crystal; case; method; remark; thermodynamic transition level ε(0/-1) relative to the 4H-SiC valence band maximum [eV]
C dangling bond (backed by three Si) near the interface of nitrided SiO2 on 4H-SiC(11-20); 0.8 Å into the 4H-SiC from interface 1; HISS; "one site in one model; the same calculation in HSE06 failed its lab check"; 2.06